scalar-relativistic r²SCAN gives the Na–Hf pair (neutral atoms, isolated) (lowest unrestricted SCF solution located) an expectation value of S² (1.2 Å apart) of 3.83, an expectation value of S² (1.3 Å apart) of 3.85, an expectation value of S² (1.4 Å apart) of 3.78, an expectation value of S² (1.5 Å apart) of 3.78, an expectation value of S² (1.6 Å apart) of 3.78 and an expectation value of S² (1.8 Å apart) of 3.79.
scalar-relativistic r²SCAN predicts that an isolated pair of neutral B and Pt atoms (lowest electronic state found, spin-unrestricted) has an expectation value of S² (0.2 Å apart) of 3.75, an expectation value of S² (0.25 Å apart) of 3.75, an expectation value of S² (0.3 Å apart) of 0.76, an expectation value of S² (0.35 Å apart) of 0.76, an expectation value of S² (0.4 Å apart) of 0.76 and an expectation value of S² (0.45 Å apart) of 0.76.
scalar-relativistic r²SCAN gives the F–Ge pair (neutral atoms, isolated) (lowest unrestricted SCF solution located) an expectation value of S² (0.15 Å apart) of 3.75, an expectation value of S² (0.2 Å apart) of 0.76, an expectation value of S² (0.25 Å apart) of 0.76, an expectation value of S² (0.3 Å apart) of 0.75, an expectation value of S² (0.35 Å apart) of 0.75 and an expectation value of S² (0.4 Å apart) of 0.75.
scalar-relativistic r²SCAN gives the Ca–Se pair (neutral atoms, isolated) (lowest unrestricted SCF solution located) an expectation value of S² (0.25 Å apart) of 0.00, an expectation value of S² (0.3 Å apart) of 0.00, an expectation value of S² (0.35 Å apart) of 0.00, an expectation value of S² (0.4 Å apart) of 0.00, an expectation value of S² (0.45 Å apart) of 2.01 and an expectation value of S² (0.5 Å apart) of 2.01.
scalar-relativistic r²SCAN predicts that the Ba–Re pair (neutral atoms, isolated) (lowest unrestricted SCF solution located) has an expectation value of S² (0.9 Å apart) of 0.75, an expectation value of S² (1 Å apart) of 0.75, an expectation value of S² (1.1 Å apart) of 0.75, an expectation value of S² (1.2 Å apart) of 0.75, an expectation value of S² (1.3 Å apart) of 0.75 and an expectation value of S² (1.4 Å apart) of 0.76.
scalar-relativistic r²SCAN predicts that an isolated pair of neutral B and Mg atoms (lowest electronic state found, spin-unrestricted) has an expectation value of S² (1.3 Å apart) of 3.75, an expectation value of S² (1.4 Å apart) of 3.76, an expectation value of S² (1.5 Å apart) of 3.76, an expectation value of S² (1.6 Å apart) of 3.77, an expectation value of S² (1.8 Å apart) of 3.78 and an expectation value of S² (2 Å apart) of 1.31.
scalar-relativistic r²SCAN gives an isolated pair of neutral H and O atoms (lowest electronic state found, spin-unrestricted) an expectation value of S² (0.05 Å apart) of 0.75, an expectation value of S² (0.07 Å apart) of 0.75, an expectation value of S² (0.1 Å apart) of 0.75, an expectation value of S² (0.125 Å apart) of 0.75, an expectation value of S² (0.15 Å apart) of 0.75 and an expectation value of S² (0.2 Å apart) of 0.75.
scalar-relativistic r²SCAN predicts that the F–La pair (neutral atoms, isolated) (lowest unrestricted SCF solution located) (remark: the basis may hold a barely bound electron too tightly) has an expectation value of S² (0.35 Å apart) of 0.00.